Formula & Space group & System & Theory & Remark & Result \\
\hline
baddeleyite (ZrO₂) & - & Hᵢ–Y_{Zr}, charge -1, spin 1/2, about C1 symmetry, nucleus: O with 4 Zr at 2.15 to 2.29 Å, 2.15 Å from the atom with the most spin & HSE06 hybrid DFT & this charge is never the stable one & isotropic hyperfine interaction with the oxygen-17 nucleus 0.89 MHz; uniaxial hyperfine constant b of the oxygen-17 nucleus (A∥ = a + 2b) -6.51 MHz; ¹⁷O quadrupole coupling constant -0.34 MHz; η 0.73; N↑ − N↓ in the atom's Voronoi cell 0.075 electrons; p-projected spin magnetization within the atom's PAW sphere 0.016 electrons \\
ferroelectric Pca2_1 Hf₀.₅Zr₀.₅O₂(111) film sandwiched between Ru(0001) electrodes under short-circuit conditions & - & 6 cation planes thick, ordered alloy, hcp Ru strained to fit the film, abrupt single-domain model, polarization counted from cubic fluorite, with Sc in place of all the outermost cations and 1/2 O removed for each outermost cation at its top interface & PBEsol on r2SCAN+rVV10 geometries & not checked against measurements; such voltages were far off in lab checks, mostly with the wrong sign & built-in potential difference at zero D field (electron SBH, top minus bottom) 0.25 V \\
the reaction Ru(CH2CHCHCH2)(PhEt)* → Ru(cyclo[C(CHCH3)CHCHCHCHCH])(CH2CHCHCH2)* + H* on Ru(10-11) & - & PhEt: ethylbenzene & harmonic transition-state theory on optB88-vdW//rev-vdW-DF2 & the same calculation in rev-vdW-DF2 missed its lab check on barriers & log10 of the reactive sticking coefficient at 300 °C 0.0 \\
hafnium oxide (HfO₂) & #29 & Ta_{Hf}–Sc_{Hf}, charge +1, spin 1/2, about C1 symmetry, nucleus: Hf with 7 O at 2.03 to 2.26 Å, 2.24 Å from the atom with the most spin & r2SCAN on HSE06 geometries & the electron may be partly the host's own & N↑ − N↓ in the atom's Voronoi cell -0.010 electrons \\
first intermediate in H₃PO₄-induced Si–O bond rupture in water for a Si(OH)₂F–OSiH₃ cluster representing SiO₂ & - & 1 further explicit water, etchant at 1 mol/L, associative path; at this point: adduct & ωB97M-V/SMD//B3LYP-D4 & - & Wiberg bond order (WBO) of the silicon–oxygen bond to the leaving group 0.70; IAO charge on the central Si atom 1.93 e; IAO charge on the leaving O -1.02 e \\
B3 AlP & - & Te_{P} & HSE06 + a hydrogenic model with r2SCAN's band mass & this method missed its lab check & (1+/0) donor level above the valence band 2.23 eV; (1+/0) donor level below the conduction band 0.05 eV \\
α-cristobalite SiO₂ (101) with silanol number α_OH = 4.9 nm⁻² (single silanols) & - & Ta atom (bonded to 5 Br, and to O of the surface) of intact adsorbed TaBr5, adsorption density 0.61 nm⁻² & PBEsol ΔSCF on r2SCAN+rVV10 geometries & not checked against measurements; less sure for a transition metal in a compound & Ta 4f7/2 chemical shift referenced to the tantalum atom bonded to 5 Br in the free TaBr₅ molecule -0.88 eV \\
a-InGaZnO₄ terminated by OH at an areal density of 6.9 nm⁻² & - & band of the bend of NH bonded to C and Si (mixed with the antisymmetric deformation of CH3 bonded to C; the higher in wavenumber of 2 such; one mode per cell) at the reacting site before the step O-SiH2(NHtBu)* + H2O → O-SiH2(OH)* + tBuNH2 (earlier: SiH2(NHtBu)2 binds at O-H and loses NHtBu as tBuNH2), 1.2 nm² surface cell & r2SCAN+rVV10 & such values missed their lab check in r2SCAN+rVV10; one small patch, and a learned potential made the glass & harm. freq. 1437 cm⁻¹ \\
3C-SiC & #216 & V_{C}–P_{Si}, 3C polytype, charge 0, spin 1/2, about Cs symmetry, nucleus: Si with 4 C at 1.87 to 1.89 Å, 3.03 Å from the atom with the most spin & DD-PBE0 on HSE06 geometries & the isotropic part lacks core polarization & isotropic ²⁹Si hyperfine parameter A_iso -18.0 MHz; anisotropic part b of the silicon-29 hyperfine interaction (where A∥ = a + 2b) -2.69 MHz \\
clean θ-TaN(0001) slab terminated in Ta & - & ordered monolayer of the amine C8H19N (R-NH2 → RNH2*, R = octyl), packing density 3.84 molecules/nm², 2 per supercell & BEEF-vdW on rev-vdW-DF2 geometries & this kind of calculation missed its lab check; such changes were mostly too negative & ΔΦ -2.53 eV \\
SiH₃N(CH₃)₂* → SiH₂N(CH₃)₂* + H* on Ni/Si-terminated NiSi(111) with 1.9 EtCp/nm² preadsorbed & - & supercell area of 1.54 nm² & harmonic transition-state theory on RPBE//rev-vdW-DF2 & the saddle has no imaginary mode on a rigid slab; the saddle is mainly another motion than the bond's breaking; may be too fast, as any rise to the separated fragments isn't counted; the reactant is unbound in this method, so this means little & decadic logarithm of the forward rate coefficient in s⁻¹ at 200 °C 10.8; decadic logarithm of the forward rate coefficient in s⁻¹ at 300 °C 11.1; decadic logarithm of the forward rate coefficient in s⁻¹ at 400 °C 11.3 \\
rutile TiO₂ & - & Mn_{Ti}, charge 0, spin 3/2, about D2h symmetry, nucleus: Ti with 6 O at 1.92 to 2.00 Å, 3.56 Å from the atom with the most spin, mean of 4 alike & PBEsol on HSE06 geometries & - & N↑ − N↓ in the atom's Voronoi cell 0.009 electrons \\
Zr adatom on Rh(110) & - & - & transition-state theory on RPBE with PBEsol's prefactor & the same calculation in r2SCAN+rVV10 missed its lab check on barriers; the adatom is metastable, as it's lower once it enters or rearranges the surface & Γ_hop per path in the easiest direction at 25 °C 8e+08 s⁻¹; Γ_hop per path in the easiest direction at 100 °C 3.6e+09 s⁻¹; Γ_hop per path in the easiest direction at 250 °C 2e+10 s⁻¹; Γ_hop per path in the easiest direction at 400 °C 5.1e+10 s⁻¹ \\
Si-C bond breaking by acid hydrolysis (H₃O⁺, aqueous) in the Si(OH)₃-CH₃ cluster model of a low-dielectric-constant organosilicate & - & reactants plus 6 explicit H2O, etchant conc. 1 M, dissociative mechanism & ωB97M-V/C-PCM//B3LYP-D4 & this method missed its lab check; no saddle was found, so a constrained structure stands in for it; probably too high, as the hydronium must stay beside the bond & ΔG(separated reactants → TS3, 25 °C) for Si–O formation coupled with 3 H transfers 148.5 kJ/mol \\
the reaction CuI* → Cu* + I* on Al-terminated θ-CuAl2(001) precovered with 6.8 CH3 per nm² & - & 1.46 nm² cell & RPBE//rev-vdW-DF2 & the surface itself rearranges; the layer rearranges into a higher form than its reference, and a lower one may exist; no saddle, as the path falls straight to the products & E_max(proposed path) − E(adsorbed reactant) 0.39 eV; barrier along the proposed path, relative to the gas-phase reactant -1.43 eV \\
gallium arsenide (GaAs) & #216 & Bi_As at the perfect screw dislocation, Burgers vector 1/2⟨110⟩, line along ⟨110⟩, core structure: glide set, reconstructed with a double period, one defect per 16.0 Å of line & dielectric-dependent r2SCAN hybrid on r2SCAN geometries & the same calculation in r2SCAN missed its lab check in Si & binding energy to the dislocation in charge state 0 (positive = attractive) 0.53 eV \\
Pb-substituted Si₃Ge (P-4m2, 12.5% of the Ge sublattice, dopant concentration 1.5×10²¹ cm⁻³) & - & ordered alloy, neutral dopants in a periodic supercell, undoped r2SCAN lattice parameters, without SOC & LAK on r2SCAN geometries & not checked against measurements & scattering potential of the dopant for conduction electrons (product of cell volume and r.m.s. matrix element, wave vector change 1.14 Å⁻¹, 0.20 eV from the band edge) 50 eV Å³ \\
Ti substituting for one Al atom in the outermost atomic layer of Al-terminated NiAl(100) & - & - & rev-vdW-DF2 & - & height of the titanium atom over the uppermost atoms of the pristine surface 0.27 Å; Ti off-centering distance 0.27 Å; shortest Ti–Ni distance 2.58 Å; shortest Ti–Al distance 2.88 Å; QTAIM charge of Ti 1.04 e; largest atomic displacement in the host lattice 0.05 Å \\
O in-diffusion at the Si/Ti-terminated C54-TiSi₂(131) surface & - & axes a < b < c, the most weakly bound atom of an adsorbed layer of 9.5 O atoms/nm² (7 per cell), with the others left on the surface, from its most stable site on the surface to that up to 2.15 Å deep & r2SCAN+rVV10 on rescaled rev-vdW-DF2 geometries & not checked against measurements & overall energy barrier without zero-point correction 1.00 eV \\
hexagonal GaN & - & S_{N}–B_{Ga}, lowest-energy configuration for each charge state & DD-r2SCAN & not checked against measurements & lowest principal value of the elastic dipole tensor for q = +1, E_F = E_VBM (positive = expansive) -3.6 eV; middle of the three eigenvalues of the elastic dipole P, charge state q = +1, Fermi level pinned at the VBM, P > 0 for expansion -1.6 eV; largest eigenvalue of the defect force-dipole tensor at charge +1, with the Fermi level at the valence band edge (positive when the defect expands the lattice) 5.9 eV \\
adsorbate-free Au (111) facet & - & Si atom (in C3H9Si; bonded to 3 C, and to Au of the surface) of the adsorbed product of the step SiMe3(NMe2) → SiMe3* + NMe2*, adsorption density 0.86 nm⁻² & r2SCAN on r2SCAN+rVV10 geometries & the real surface's full reconstruction is left out; the product may have lower forms & Bader effective charge of silicon in the ground state 2.56 e; Bader atomic charge q(Si) in the core-hole final state, hole charge counted 1.47 e; increase in the adsorbate's Bader electron population with the core hole (an overestimate of the charge transfer) 1.09 \\
diamond cubic Si & - & Mnᵢ–Au_{Si}, N↑ − N↓ equivalent to 4 μB at q = 0 and 5 μB at q = -1 & HSE06 hybrid DFT & - & ΔQ (0/-1) 1.42 amu^½ Å; largest shift in atomic position between the relaxed 0 and -1 charge states 0.08 Å \\
protolytic elimination of HF from Ta(OH)₃F₂ + H₂O to form Ta(OH)₄F in the gas phase & - & - & ωB97X-D3(BJ) & - & length of the first reactant's tantalum–fluorine bond undergoing reaction 1.92 Å; Mayer bond order (MBO) of the reactive Ta–F bond in the first reactant 0.91; Hirshfeld partial charge on the Ta atom of the first reactant 0.92 e; length of the reacting H–O bond in the second reactant 0.96 Å; Mayer bond order (MBO) of the reactive H–O bond in the second reactant 1.00 \\
HfO₂:Ho (6.25 cat%) in the monoclinic P21/c phase with compensating V_O on 1.56% of sites & - & σ = 0, single SQS configuration, Hf₃₀Ho₂O₆₃ & r2SCAN+rVV10 & not checked against measurements & isotropic aggregate bulk modulus, (K_V + K_R)/2 198 GPa; shear modulus (Voigt–Reuss–Hill average) 98 GPa \\